Relaxed structures from a DFT study of SiH4 adsorbed on Si-terminated TaSi2(10-12) precovered with 15.7 F per nm²

They can include metastable forms and reference structures, such as a clean host or a free molecule. Learned potentials proposed many of the starting structures, and made any amorphous part.

A slab (F24H4Si61Ta27), relaxed in rev-vdW-DF2 with the first 45 atoms held:
116
Lattice="14.3049 0 0 -4.6427 10.6756 0 0 0 27.5" pbc="T T F"
Si 10.787 1.638 6
Si 6.519 2.264 6.038
Si -0.298 5.197 6
Si 9.74 5.822 6.038
Si 2.923 8.755 6
Si -1.344 9.381 6.038
Si 13.721 0.529 6.488
Si 2.636 4.087 6.488
Si 5.857 7.646 6.488
Ta 8.317 0.564 6.88
Si 4.068 1.101 6.86
Ta 11.538 4.123 6.88
Si 7.289 4.66 6.86
Ta 0.454 7.681 6.88
Si 10.509 8.218 6.86
Ta 0.257 3.004 7.31
Ta 3.478 6.563 7.31
Ta 6.698 10.121 7.31
Ta 1.67 0.107 7.74
Ta 4.891 3.665 7.74
Ta 8.112 7.224 7.74
Si 9.069 3.049 7.759
Si -2.015 6.607 7.759
Si 1.205 10.166 7.759
Si 12.182 1.921 8.132
Si 1.098 5.48 8.132
Si 4.319 9.038 8.132
Si 6.761 2.045 8.581
Si 2.493 2.671 8.62
Si 9.981 5.604 8.581
Si 5.714 6.229 8.62
Si -1.103 9.162 8.581
Si 8.935 9.788 8.62
Si 9.695 0.936 9.069
Si -1.389 4.494 9.069
Si 1.831 8.053 9.069
Si 0.042 1.508 9.442
Si 3.263 5.067 9.442
Si 6.483 8.625 9.442
Ta 4.291 0.971 9.461
Ta 7.512 4.53 9.461
Ta 10.733 8.088 9.461
Ta 10.536 3.411 9.891
Ta -0.548 6.97 9.891
Ta 2.672 10.528 9.891
Ta 11.935 0.505 10.265
Ta 0.861 4.075 10.3
Si 8.256 7.02 10.341
Ta 4.078 7.661 10.322
Si 5.045 3.449 10.366
Si -2.825 10.571 10.355
Si 8.149 2.33 10.69
Si 11.378 5.897 10.688
Si 0.306 9.462 10.688
Si 2.735 2.471 11.189
Si 12.809 3.092 11.24
Si 5.953 6.028 11.179
Si 1.712 6.64 11.246
Si 9.19 9.612 11.194
Si 4.935 10.22 11.237
Si 8.866 4.983 11.634
Si 5.674 1.363 11.654
Si -2.215 8.482 11.687
Ta 0.312 1.393 11.987
Si 10.299 1.902 12.049
Ta 3.514 4.918 11.977
Ta 6.78 8.51 11.967
Si -0.727 5.473 12.166
Si 2.397 9.104 12.161
Ta 3.358 0.22 12.419
Ta 6.602 3.816 12.431
Ta 9.751 7.371 12.41
Ta 11.097 4.369 12.776
Ta 0.063 7.995 12.759
Ta 7.936 0.942 12.857
Si 12.324 1.009 13.025
Si 4.474 7.909 12.957
Si 1.269 4.596 13.219
Si -2.298 6.634 13.563
F 7.221 10.105 13.578
F 0.821 2.972 13.652
Si 8.906 3.345 13.697
F 4.033 6.389 13.652
Si 3.972 3.411 14.014
Si 7.203 7.038 14.036
Si 0.704 10.22 14.002
Si -3.911 10.568 14.042
F 3.489 1.792 14.104
F 6.646 5.445 14.094
F 9.873 8.958 14.129
F 5.608 3.141 14.376
F 8.814 6.644 14.392
F -2.297 10.183 14.369
F 6.454 0.732 14.517
Si 4.133 9.688 14.462
F 8.814 1.95 14.741
F 0.796 7.311 14.686
F 11.945 1.558 14.794
Si 11.864 3.336 15.04
F -1.899 7.242 15.027
Si 1.228 5.799 15.311
F 0.293 0.388 15.498
F 3.502 3.795 15.503
F 6.75 7.496 15.5
F 2.988 9.163 15.495
F 0.239 9.883 15.513
F 5.36 9.974 15.459
F -0.955 3.456 15.629
H 8.324 4.241 15.6
F 2.605 6.196 15.986
F 10.95 3.317 16.358
F 0.191 5.626 16.492
Si 7.938 4.272 17.072
H 6.499 4.646 17.129
H 8.174 2.916 17.628
H 8.793 5.304 17.716

A slab (F24H4Si61Ta27), relaxed in rev-vdW-DF2 with the first 45 atoms held:
116
Lattice="14.3049 0 0 -4.6427 10.6756 0 0 0 27.5" pbc="T T F"
Si 10.787 1.638 6
Si 6.519 2.264 6.038
Si -0.298 5.197 6
Si 9.74 5.822 6.038
Si 2.923 8.755 6
Si -1.344 9.381 6.038
Si 13.721 0.529 6.488
Si 2.636 4.087 6.488
Si 5.857 7.646 6.488
Ta 8.317 0.564 6.88
Si 4.068 1.101 6.86
Ta 11.538 4.123 6.88
Si 7.289 4.66 6.86
Ta 0.454 7.681 6.88
Si 10.509 8.218 6.86
Ta 0.257 3.004 7.31
Ta 3.478 6.563 7.31
Ta 6.698 10.121 7.31
Ta 1.67 0.107 7.74
Ta 4.891 3.665 7.74
Ta 8.112 7.224 7.74
Si 9.069 3.049 7.759
Si -2.015 6.607 7.759
Si 1.205 10.166 7.759
Si 12.182 1.921 8.132
Si 1.098 5.48 8.132
Si 4.319 9.038 8.132
Si 6.761 2.045 8.581
Si 2.493 2.671 8.62
Si 9.981 5.604 8.581
Si 5.714 6.229 8.62
Si -1.103 9.162 8.581
Si 8.935 9.788 8.62
Si 9.695 0.936 9.069
Si -1.389 4.494 9.069
Si 1.831 8.053 9.069
Si 0.042 1.508 9.442
Si 3.263 5.067 9.442
Si 6.483 8.625 9.442
Ta 4.291 0.971 9.461
Ta 7.512 4.53 9.461
Ta 10.733 8.088 9.461
Ta 10.536 3.411 9.891
Ta -0.548 6.97 9.891
Ta 2.672 10.528 9.891
Ta 4.051 7.593 10.236
Ta 11.927 0.529 10.282
Ta 0.854 4.1 10.276
Si 5.045 3.432 10.386
Si 8.268 6.985 10.392
Si -2.807 10.548 10.377
Si 8.177 2.338 10.748
Si 11.394 5.911 10.719
Si 0.3 9.449 10.713
Si 2.696 2.436 11.21
Si 12.801 3.052 11.224
Si 5.954 6.002 11.203
Si 1.707 6.646 11.182
Si 9.147 9.543 11.227
Si 4.919 10.208 11.215
Si 5.718 1.339 11.648
Si 8.876 4.897 11.633
Si -2.179 8.468 11.636
Ta 0.276 1.316 12.008
Ta 3.477 4.924 11.976
Si 10.328 1.894 12.1
Si -0.77 5.431 12.108
Ta 6.706 8.517 12.133
Si 2.424 9.059 12.127
Ta 3.453 0.262 12.437
Ta 9.869 7.329 12.426
Ta 6.607 3.778 12.493
Si 4.379 7.753 12.741
Ta 11.157 4.455 12.803
Ta 0.04 7.984 12.823
Si 12.229 0.376 12.851
Ta 7.957 0.871 12.86
Si 1.096 3.638 12.875
Si 3.883 2.713 13.548
Si 1.347 5.817 13.656
F 4.033 6.36 13.678
F 6.545 5.503 14.12
Si 7.288 7.018 14.14
F 10.1 8.786 14.062
Si -3.953 10.509 14.097
Si 12.232 2.642 14.35
F 5.443 3.015 14.284
F 8.903 6.529 14.263
F 4.571 10.523 14.322
F -1.416 7.473 14.453
Si 5.786 9.362 14.452
F -2.333 10.359 14.476
Si 0.339 10.5 14.493
F 6.579 0.393 14.554
Si 8.192 3.491 14.559
F 9.737 4.134 14.554
Si -2.165 5.945 14.758
F 0.752 8.874 14.799
F 8.547 1.934 14.914
F 3.063 2.801 14.951
F -0.624 2.62 15.058
F 1.848 5.887 15.183
F 4.801 8.352 15.278
F 0.049 0.041 15.538
F 11.297 2.086 15.534
F -0.922 5.345 15.593
F 6.675 10.005 15.609
F 7.137 7.298 15.707
F 11.115 6.418 15.897
F 4.537 0.242 15.964
F 7.695 4.031 15.972
H 1.238 3.911 17.195
H 1.783 1.543 17.348
Si 1.076 2.675 18.01
H -0.372 2.349 18.143
H 1.66 2.894 19.363

A slab (F24H4Si61Ta27), relaxed in rev-vdW-DF2 with the first 45 atoms held:
116
Lattice="14.3049 0 0 -4.6427 10.6756 0 0 0 27.5" pbc="T T F"
Si 10.787 1.638 6
Si 6.519 2.264 6.038
Si -0.298 5.197 6
Si 9.74 5.822 6.038
Si 2.923 8.755 6
Si -1.344 9.381 6.038
Si 13.721 0.529 6.488
Si 2.636 4.087 6.488
Si 5.857 7.646 6.488
Ta 8.317 0.564 6.88
Si 4.068 1.101 6.86
Ta 11.538 4.123 6.88
Si 7.289 4.66 6.86
Ta 0.454 7.681 6.88
Si 10.509 8.218 6.86
Ta 0.257 3.004 7.31
Ta 3.478 6.563 7.31
Ta 6.698 10.121 7.31
Ta 1.67 0.107 7.74
Ta 4.891 3.665 7.74
Ta 8.112 7.224 7.74
Si 9.069 3.049 7.759
Si -2.015 6.607 7.759
Si 1.205 10.166 7.759
Si 12.182 1.921 8.132
Si 1.098 5.48 8.132
Si 4.319 9.038 8.132
Si 6.761 2.045 8.581
Si 2.493 2.671 8.62
Si 9.981 5.604 8.581
Si 5.714 6.229 8.62
Si -1.103 9.162 8.581
Si 8.935 9.788 8.62
Si 9.695 0.936 9.069
Si -1.389 4.494 9.069
Si 1.831 8.053 9.069
Si 0.042 1.508 9.442
Si 3.263 5.067 9.442
Si 6.483 8.625 9.442
Ta 4.291 0.971 9.461
Ta 7.512 4.53 9.461
Ta 10.733 8.088 9.461
Ta 10.536 3.411 9.891
Ta -0.548 6.97 9.891
Ta 2.672 10.528 9.891
Ta 11.932 0.52 10.29
Si 5.062 3.44 10.335
Ta 0.859 4.107 10.337
Si 8.267 6.991 10.348
Si -2.829 10.547 10.338
Ta 4.073 7.668 10.364
Si 11.404 5.888 10.716
Si 0.264 9.442 10.719
Si 8.155 2.306 10.754
Si 9.185 9.63 11.137
Si 4.985 10.315 11.145
Si 2.715 2.444 11.193
Si 5.972 6.083 11.204
Si 12.78 3.134 11.276
Si 1.705 6.671 11.271
Si 5.725 1.291 11.637
Si 8.893 4.916 11.632
Si -2.169 8.465 11.619
Ta 3.558 4.903 11.918
Ta 0.316 1.372 11.963
Ta 6.791 8.579 11.955
Si 2.323 9.013 12.071
Si 10.294 1.927 12.165
Si -0.819 5.508 12.188
Ta 9.85 7.39 12.328
Ta 3.4 0.239 12.393
Ta 6.455 3.846 12.547
Ta 7.955 0.775 12.897
Ta 11.113 4.511 12.905
Ta 0.003 8.023 12.899
Si 12.363 0.987 13.025
Si 1.271 4.417 12.984
Si 4.494 8.91 12.982
H 3.831 6.215 13.239
Si 4.014 2.653 13.376
F 0.834 2.868 13.606
F 7.802 7.31 13.606
F 7.287 10.077 13.616
H 5.627 2.867 13.943
Si 7.367 5.617 13.925
F 9.861 8.906 13.929
Si -3.964 10.552 14.007
Si 4.93 5.401 14.138
Si 8.139 2.906 14.352
H 5.586 6.765 14.433
F -2.388 10.201 14.429
F 6.38 0.527 14.518
F 9.57 3.832 14.494
Si 1.285 6.361 14.462
Si 0.159 10.638 14.527
F -1.601 7.553 14.555
F 12.278 1.582 14.705
Si -2.724 6.313 14.825
F 3.36 2.85 14.862
F 0.54 9.049 14.927
F 2.726 6.86 15.036
Si 12.227 3.376 15.091
Si 4.319 10.639 15.31
F 7.886 5.756 15.428
F 4.553 8.99 15.355
F 0.122 0.21 15.464
H 4.504 4.934 15.477
F 10.382 7.105 15.545
F -0.586 3.413 15.639
F 0.606 5.874 15.83
F 10.356 0.489 15.879
F 7.718 2.929 15.901
F 4.346 0.465 15.967
F -2.02 5.66 16.126
F 11.297 3.16 16.366
F 7.931 0.122 16.52

A slab (F24H4Si61Ta27), relaxed in rev-vdW-DF2 with the first 45 atoms held:
116
Lattice="14.3049 0 0 -4.6427 10.6756 0 0 0 27.5" pbc="T T F"
Si 10.787 1.638 6
Si 6.519 2.264 6.038
Si -0.298 5.197 6
Si 9.74 5.822 6.038
Si 2.923 8.755 6
Si -1.344 9.381 6.038
Si 13.721 0.529 6.488
Si 2.636 4.087 6.488
Si 5.857 7.646 6.488
Ta 8.317 0.564 6.88
Si 4.068 1.101 6.86
Ta 11.538 4.123 6.88
Si 7.289 4.66 6.86
Ta 0.454 7.681 6.88
Si 10.509 8.218 6.86
Ta 0.257 3.004 7.31
Ta 3.478 6.563 7.31
Ta 6.698 10.121 7.31
Ta 1.67 0.107 7.74
Ta 4.891 3.665 7.74
Ta 8.112 7.224 7.74
Si 9.069 3.049 7.759
Si -2.015 6.607 7.759
Si 1.205 10.166 7.759
Si 12.182 1.921 8.132
Si 1.098 5.48 8.132
Si 4.319 9.038 8.132
Si 6.761 2.045 8.581
Si 2.493 2.671 8.62
Si 9.981 5.604 8.581
Si 5.714 6.229 8.62
Si -1.103 9.162 8.581
Si 8.935 9.788 8.62
Si 9.695 0.936 9.069
Si -1.389 4.494 9.069
Si 1.831 8.053 9.069
Si 0.042 1.508 9.442
Si 3.263 5.067 9.442
Si 6.483 8.625 9.442
Ta 4.291 0.971 9.461
Ta 7.512 4.53 9.461
Ta 10.733 8.088 9.461
Ta 10.536 3.411 9.891
Ta -0.548 6.97 9.891
Ta 2.672 10.528 9.891
Ta 11.935 0.505 10.265
Ta 0.861 4.075 10.3
Si 8.257 7.02 10.341
Ta 4.078 7.661 10.322
Si 5.045 3.449 10.366
Si -2.826 10.571 10.355
Si 8.149 2.33 10.69
Si 11.378 5.897 10.688
Si 0.306 9.461 10.688
Si 2.735 2.472 11.189
Si 12.808 3.092 11.24
Si 5.953 6.027 11.179
Si 1.712 6.64 11.246
Si 9.19 9.612 11.195
Si 4.935 10.22 11.237
Si 8.865 4.983 11.633
Si 5.674 1.363 11.654
Si -2.214 8.482 11.688
Ta 0.312 1.393 11.987
Si 10.299 1.902 12.05
Ta 3.514 4.918 11.978
Ta 6.78 8.51 11.967
Si -0.728 5.473 12.166
Si 2.397 9.104 12.162
Ta 3.358 0.22 12.419
Ta 6.602 3.816 12.431
Ta 9.752 7.371 12.41
Ta 11.096 4.37 12.777
Ta 0.064 7.995 12.76
Ta 7.936 0.942 12.857
Si 12.324 1.009 13.025
Si 4.475 7.91 12.956
Si 1.269 4.597 13.219
Si -2.297 6.634 13.564
F 7.222 10.105 13.579
F 0.82 2.973 13.653
Si 8.905 3.345 13.696
F 4.033 6.39 13.652
Si 3.974 3.41 14.013
Si 7.204 7.038 14.036
Si 0.703 10.221 14.003
Si -3.912 10.568 14.042
F 3.489 1.792 14.104
F 6.645 5.445 14.094
F 9.872 8.958 14.129
F 5.609 3.14 14.377
F 8.815 6.643 14.392
F -2.298 10.183 14.37
F 6.454 0.732 14.517
Si 4.134 9.689 14.461
F 8.813 1.949 14.741
F 0.795 7.31 14.689
F 11.948 1.558 14.795
Si 11.861 3.335 15.04
F -1.896 7.245 15.026
Si 1.232 5.799 15.313
F 0.292 0.389 15.498
F 3.502 3.795 15.501
F 6.751 7.496 15.5
F 2.99 9.165 15.496
F 0.238 9.887 15.514
F 5.362 9.976 15.458
F -0.96 3.461 15.631
H 8.313 4.242 15.607
F 2.61 6.197 15.985
F 10.945 3.313 16.357
F 0.199 5.623 16.497
Si 7.91 4.242 17.075
H 6.479 4.647 17.126
H 8.106 2.865 17.594
H 8.781 5.232 17.761

A slab (F24H4Si61Ta27), relaxed in rev-vdW-DF2 with the first 45 atoms held:
116
Lattice="14.3049 0 0 -4.6427 10.6756 0 0 0 27.5" pbc="T T F"
Si 10.787 1.638 6
Si 6.519 2.264 6.038
Si -0.298 5.197 6
Si 9.74 5.822 6.038
Si 2.923 8.755 6
Si -1.344 9.381 6.038
Si 13.721 0.529 6.488
Si 2.636 4.087 6.488
Si 5.857 7.646 6.488
Ta 8.317 0.564 6.88
Si 4.068 1.101 6.86
Ta 11.538 4.123 6.88
Si 7.289 4.66 6.86
Ta 0.454 7.681 6.88
Si 10.509 8.218 6.86
Ta 0.257 3.004 7.31
Ta 3.478 6.563 7.31
Ta 6.698 10.121 7.31
Ta 1.67 0.107 7.74
Ta 4.891 3.665 7.74
Ta 8.112 7.224 7.74
Si 9.069 3.049 7.759
Si -2.015 6.607 7.759
Si 1.205 10.166 7.759
Si 12.182 1.921 8.132
Si 1.098 5.48 8.132
Si 4.319 9.038 8.132
Si 6.761 2.045 8.581
Si 2.493 2.671 8.62
Si 9.981 5.604 8.581
Si 5.714 6.229 8.62
Si -1.103 9.162 8.581
Si 8.935 9.788 8.62
Si 9.695 0.936 9.069
Si -1.389 4.494 9.069
Si 1.831 8.053 9.069
Si 0.042 1.508 9.442
Si 3.263 5.067 9.442
Si 6.483 8.625 9.442
Ta 4.291 0.971 9.461
Ta 7.512 4.53 9.461
Ta 10.733 8.088 9.461
Ta 10.536 3.411 9.891
Ta -0.548 6.97 9.891
Ta 2.672 10.528 9.891
Ta 11.932 0.517 10.269
Si 5.074 3.459 10.336
Ta 0.854 4.072 10.291
Si 8.244 6.985 10.38
Ta 4.086 7.686 10.385
Si -2.834 10.53 10.369
Si 11.373 5.861 10.741
Si 0.249 9.454 10.748
Si 8.132 2.305 10.763
Si 2.686 2.381 11.146
Si 9.149 9.595 11.146
Si 4.96 10.293 11.131
Si 12.769 3.092 11.225
Si 1.691 6.663 11.152
Si 5.953 6.088 11.264
Si -2.13 8.473 11.625
Si 5.703 1.252 11.726
Si 8.949 4.884 11.653
Ta 0.29 1.362 11.964
Ta 3.494 4.994 12.034
Ta 6.699 8.581 11.981
Si 2.325 9.037 12.026
Si -0.843 5.493 12.146
Si 10.277 1.938 12.157
Ta 9.849 7.388 12.379
Ta 3.33 0.213 12.501
Ta 6.536 3.855 12.458
Si 1.165 4.269 12.799
Ta 7.951 0.797 12.923
Ta 11.161 4.375 12.932
Ta 0.109 7.94 12.876
Si 12.319 0.985 12.973
Si 4.201 2.722 13.002
Si 4.374 8.969 13.163
H 3.405 6.394 13.285
F 0.845 2.845 13.64
Si 7.883 6.236 13.636
F 7.231 10.109 13.562
Si 1.849 6.314 13.865
F 6.731 7.49 13.938
Si -4.039 10.585 14.027
F 9.554 9.065 14.07
F 3.394 1.947 14.278
Si 8.176 2.96 14.32
H 6.374 4.248 14.273
F -2.462 10.038 14.322
Si 4.832 4.82 14.398
F 9.617 3.83 14.526
Si -2.989 7.099 14.523
F 4.003 8.122 14.519
F 6.352 0.58 14.586
F -1.324 7.513 14.557
Si 0.269 10.415 14.58
F 12.255 1.473 14.886
F 0.843 8.893 14.9
F 11.569 5.544 15.029
Si 12.298 3.201 15.083
H 5.107 6.103 15.092
F 8.017 5.822 15.199
Si 9.112 0.24 15.38
H 4.346 3.855 15.429
F 2.217 5.981 15.407
F 0.307 0.442 15.5
F 5.688 9.872 15.535
F -0.51 3.514 15.564
F 7.602 3.049 15.818
F 10.913 7.793 15.902
F 4.333 0.127 16.011
F 9.72 1.502 16.164
F 3.332 10.338 16.348
F 11.506 3.321 16.457

A slab (F24H4Si61Ta27), relaxed in rev-vdW-DF2 with the first 45 atoms held:
116
Lattice="14.3049 0 0 -4.6427 10.6756 0 0 0 27.5" pbc="T T F"
Si 10.787 1.638 6
Si 6.519 2.264 6.038
Si -0.298 5.197 6
Si 9.74 5.822 6.038
Si 2.923 8.755 6
Si -1.344 9.381 6.038
Si 13.721 0.529 6.488
Si 2.636 4.087 6.488
Si 5.857 7.646 6.488
Ta 8.317 0.564 6.88
Si 4.068 1.101 6.86
Ta 11.538 4.123 6.88
Si 7.289 4.66 6.86
Ta 0.454 7.681 6.88
Si 10.509 8.218 6.86
Ta 0.257 3.004 7.31
Ta 3.478 6.563 7.31
Ta 6.698 10.121 7.31
Ta 1.67 0.107 7.74
Ta 4.891 3.665 7.74
Ta 8.112 7.224 7.74
Si 9.069 3.049 7.759
Si -2.015 6.607 7.759
Si 1.205 10.166 7.759
Si 12.182 1.921 8.132
Si 1.098 5.48 8.132
Si 4.319 9.038 8.132
Si 6.761 2.045 8.581
Si 2.493 2.671 8.62
Si 9.982 5.604 8.581
Si 5.714 6.229 8.62
Si -1.103 9.162 8.581
Si 8.935 9.788 8.62
Si 9.695 0.936 9.069
Si -1.389 4.494 9.069
Si 1.831 8.053 9.069
Si 0.042 1.508 9.442
Si 3.263 5.067 9.442
Si 6.483 8.625 9.442
Ta 4.291 0.971 9.461
Ta 7.512 4.53 9.461
Ta 10.733 8.088 9.461
Ta 10.536 3.411 9.891
Ta -0.548 6.97 9.891
Ta 2.672 10.528 9.891
Ta 11.926 0.512 10.283
Si 5.027 3.438 10.344
Ta 0.848 4.08 10.287
Ta 4.093 7.652 10.3
Si 8.28 7.019 10.35
Si -2.823 10.555 10.353
Si 8.176 2.356 10.735
Si 11.351 5.888 10.724
Si 0.294 9.46 10.696
Si 2.753 2.476 11.193
Si 5.95 6.041 11.173
Si 1.737 6.664 11.187
Si 9.185 9.611 11.193
Si 12.806 3.074 11.25
Si 4.928 10.237 11.251
Si 8.92 4.93 11.617
Si 5.678 1.375 11.693
Si -2.229 8.482 11.656
Ta 6.775 8.518 11.923
Ta 0.342 1.381 11.978
Ta 3.552 4.932 11.982
Si 10.35 1.885 12.077
Si -0.849 5.436 12.107
Si 2.467 9.009 12.102
Ta 3.34 0.219 12.402
Ta 6.638 3.853 12.396
Ta 9.769 7.365 12.42
Ta 11.136 4.372 12.844
Ta 0.082 7.981 12.785
Ta 7.914 0.976 12.887
Si 1.218 4.508 12.905
Si 12.391 0.871 13.012
Si 4.505 8.034 12.994
Si 7.112 6.39 13.514
F 3.998 6.46 13.549
F 0.807 2.976 13.606
F 7.265 10.003 13.602
Si 1.019 10.267 13.636
Si -3.86 10.563 14.036
F 3.437 1.796 14.098
Si 3.914 3.419 14.058
F 9.868 8.98 14.139
Si -2.7 6.519 14.173
F 8.672 6.62 14.256
F -2.24 10.153 14.349
F -1.39 7.59 14.419
F 5.504 3.112 14.466
Si 8.036 3.639 14.518
F 9.63 4.156 14.523
Si 4.127 9.824 14.598
F 12.159 1.472 14.748
Si 1.199 6.663 14.782
F 8.338 2 14.87
F 6.286 6.465 14.912
Si 12.169 3.265 15.036
F 5.62 0.228 15.134
F 0.385 0.416 15.488
F 3.337 3.881 15.472
F 5.426 10.052 15.516
F -0.665 3.374 15.638
F 2.556 6.566 15.599
F 11.121 6.572 15.707
F 3.073 9.201 15.656
F 0.159 5.98 15.796
F 7.61 4.112 15.976
F 11.235 3.189 16.329
H 2.354 1.707 17.226
H 1.394 3.872 17.792
Si 1.556 2.46 18.236
H 0.218 1.822 18.384
H 2.27 2.427 19.542

A slab (F24H4Si61Ta27), relaxed in rev-vdW-DF2 with the first 45 atoms held:
116
Lattice="14.3049 0 0 -4.6427 10.6756 0 0 0 27.5" pbc="T T F"
Si 10.787 1.638 6
Si 6.519 2.264 6.038
Si -0.298 5.197 6
Si 9.74 5.822 6.038
Si 2.923 8.755 6
Si -1.344 9.381 6.038
Si 13.721 0.529 6.488
Si 2.636 4.087 6.488
Si 5.857 7.646 6.488
Ta 8.317 0.564 6.88
Si 4.068 1.101 6.86
Ta 11.538 4.123 6.88
Si 7.289 4.66 6.86
Ta 0.454 7.681 6.88
Si 10.509 8.218 6.86
Ta 0.257 3.004 7.31
Ta 3.478 6.563 7.31
Ta 6.698 10.121 7.31
Ta 1.67 0.107 7.74
Ta 4.891 3.665 7.74
Ta 8.112 7.224 7.74
Si 9.069 3.049 7.759
Si -2.015 6.607 7.759
Si 1.205 10.166 7.759
Si 12.182 1.921 8.132
Si 1.098 5.48 8.132
Si 4.319 9.038 8.132
Si 6.761 2.045 8.581
Si 2.493 2.671 8.62
Si 9.981 5.604 8.581
Si 5.714 6.229 8.62
Si -1.103 9.162 8.581
Si 8.935 9.788 8.62
Si 9.695 0.936 9.069
Si -1.389 4.494 9.069
Si 1.831 8.053 9.069
Si 0.042 1.508 9.442
Si 3.263 5.067 9.442
Si 6.483 8.625 9.442
Ta 4.291 0.971 9.461
Ta 7.512 4.53 9.461
Ta 10.733 8.088 9.461
Ta 10.536 3.411 9.891
Ta -0.548 6.97 9.891
Ta 2.672 10.528 9.891
Ta 11.927 0.525 10.264
Ta 0.854 4.073 10.283
Si 8.286 6.968 10.312
Ta 4.063 7.609 10.265
Si 5.091 3.41 10.363
Si -2.827 10.552 10.385
Si 8.142 2.327 10.736
Si 11.384 5.892 10.706
Si 0.319 9.415 10.784
Si 4.921 10.132 11.101
Si 2.68 2.445 11.244
Si 12.82 3.111 11.186
Si 1.715 6.657 11.183
Si 9.187 9.639 11.193
Si 5.967 6.014 11.307
Si 5.748 1.338 11.697
Si 8.846 4.901 11.669
Si -2.146 8.445 11.732
Ta 3.539 4.935 11.951
Ta 6.801 8.487 11.963
Ta 0.214 1.353 12.071
Si 10.235 2.003 12.083
Si -0.822 5.547 12.143
Si 2.519 9.058 12.115
Ta 3.432 0.234 12.339
Ta 9.759 7.409 12.342
Ta 6.636 3.781 12.493
Si 11.872 0.221 12.8
Si 1.205 4.332 12.839
Si 4.38 7.494 12.833
Ta 8.026 0.789 12.876
Ta 11.097 4.536 12.898
Ta 0.232 7.96 13.16
F 4.534 3.635 13.529
F 7.965 7.572 13.46
Si 12.394 2.318 13.569
F 0.755 2.954 13.728
Si 5.154 9.692 13.714
H -2.387 10.469 13.732
Si 2.321 6.407 13.793
F 10.459 6.302 13.909
F 10.114 8.849 14.102
Si 4.003 1.983 14.19
Si -4.556 10.494 14.29
F 6.864 0.07 14.647
Si 8.203 3.163 14.562
F 9.703 3.949 14.602
F 5.615 6.777 14.66
Si -1.222 9.802 14.7
F 8.881 1.619 14.774
F -2.063 5.006 14.769
Si 6.472 5.376 14.784
H 0.29 7.594 14.944
Si -0.869 6.206 14.984
Si 1.657 9.184 14.993
F 8.302 10.227 14.996
F 5.29 1.946 15.149
F 2.874 2.604 15.135
F 12.693 2.414 15.15
F 2.747 5.936 15.275
H -2.124 8.768 15.258
F 5.538 9.612 15.275
F 3.069 8.553 15.446
F 0.242 5.169 15.503
F 7.783 5.913 15.534
F 0.93 0.239 15.594
H 3.715 0.025 15.85
F 5.531 4.657 15.858
F 7.784 3.293 16.096
F -1.515 6.836 16.3
F 1.012 9.447 16.441

A slab (F24Si60Ta27), relaxed in rev-vdW-DF2 with the first 45 atoms held:
111
Lattice="14.3049 0 0 -4.6427 10.6756 0 0 0 27.5" pbc="T T F"
Si 10.787 1.638 6
Si 6.519 2.264 6.038
Si -0.298 5.197 6
Si 9.74 5.822 6.038
Si 2.923 8.755 6
Si -1.344 9.381 6.038
Si 13.721 0.529 6.488
Si 2.636 4.087 6.488
Si 5.857 7.646 6.488
Ta 8.317 0.564 6.88
Si 4.068 1.101 6.86
Ta 11.538 4.123 6.88
Si 7.289 4.66 6.86
Ta 0.454 7.681 6.88
Si 10.509 8.218 6.86
Ta 0.257 3.004 7.31
Ta 3.478 6.563 7.31
Ta 6.698 10.121 7.31
Ta 1.67 0.107 7.74
Ta 4.891 3.665 7.74
Ta 8.112 7.224 7.74
Si 9.069 3.049 7.759
Si -2.015 6.607 7.759
Si 1.205 10.166 7.759
Si 12.182 1.921 8.132
Si 1.098 5.48 8.132
Si 4.319 9.038 8.132
Si 6.761 2.045 8.581
Si 2.493 2.671 8.62
Si 9.981 5.604 8.581
Si 5.714 6.229 8.62
Si -1.103 9.162 8.581
Si 8.935 9.788 8.62
Si 9.695 0.936 9.069
Si -1.389 4.494 9.069
Si 1.831 8.053 9.069
Si 0.042 1.508 9.442
Si 3.263 5.067 9.442
Si 6.483 8.625 9.442
Ta 4.291 0.971 9.461
Ta 7.512 4.53 9.461
Ta 10.733 8.088 9.461
Ta 10.536 3.411 9.891
Ta -0.548 6.97 9.891
Ta 2.672 10.528 9.891
Ta 11.935 0.505 10.266
Ta 0.861 4.077 10.3
Si 8.256 7.021 10.341
Ta 4.08 7.661 10.321
Si 5.043 3.451 10.365
Si -2.826 10.572 10.355
Si 8.15 2.33 10.688
Si 11.38 5.897 10.687
Si 0.305 9.461 10.688
Si 2.734 2.474 11.189
Si 12.807 3.093 11.242
Si 5.953 6.028 11.186
Si 1.713 6.641 11.244
Si 9.19 9.612 11.194
Si 4.933 10.22 11.237
Si 8.868 4.983 11.628
Si 5.673 1.365 11.652
Si -2.212 8.481 11.685
Ta 0.312 1.394 11.987
Ta 3.513 4.922 11.979
Ta 6.78 8.508 11.972
Si 10.3 1.899 12.059
Si -0.724 5.475 12.164
Si 2.4 9.1 12.159
Ta 3.356 0.222 12.419
Ta 6.603 3.816 12.432
Ta 9.75 7.372 12.411
Ta 11.098 4.377 12.779
Ta 0.067 7.998 12.762
Ta 7.931 0.95 12.862
Si 12.328 1.012 13.037
Si 4.471 7.928 12.96
Si 1.271 4.596 13.224
Si 8.914 3.33 13.642
Si -2.296 6.643 13.552
F 7.23 10.103 13.578
F 0.818 2.973 13.652
F 4.026 6.406 13.653
Si 3.973 3.413 14.016
Si 0.692 10.22 14.011
Si -3.91 10.57 14.042
F 3.485 1.794 14.099
F 6.673 5.432 14.127
Si 7.216 7.026 14.051
F 9.873 8.961 14.126
F 5.607 3.136 14.368
F 8.828 6.642 14.4
F -2.297 10.185 14.369
F 6.447 0.728 14.512
Si 4.157 9.725 14.481
F 0.835 7.313 14.676
F 11.955 1.559 14.789
F 8.747 2.048 14.79
Si 11.857 3.344 15.05
F -1.849 7.291 14.985
Si 1.235 5.799 15.317
F 0.293 0.392 15.496
F 3.502 3.793 15.503
F 6.754 7.515 15.499
F 3.017 9.176 15.505
F 0.235 9.884 15.521
F 5.392 9.99 15.472
F -0.961 3.465 15.635
F 2.608 6.178 16.008
F 10.933 3.314 16.352
F 0.175 5.647 16.479
